Computed values

Formula, Symmetry, Functional, Result
orthorhombic Sc₂Co₃Si₄, Cmce, r²SCAN, "electrons per atom (filled shells, Sc 3d) 2.0; band centre from the Fermi level (filled shells, Sc 3d) -2.40 eV; electrons per atom (filled shells, Co 3d) 8.0; band centre from the Fermi level (filled shells, Co 3d) -1.95 eV; electrons per atom (filled shells, Si 3p) 3.0; band centre from the Fermi level (filled shells, Si 3p) -3.98 eV"
trigonal Mg₆RhPt₂, P3̄m1, r²SCAN, colour CIELAB (L*) 80; colour CIELAB (a*) 2; colour CIELAB (b*) 1; colour CIELAB (C*) 3